DFT results

ordered Hg0.4Zn0.6S0.8Se0.2 (No. 119) by Stillinger-Weber (force field) => bulk modulus 78 GPa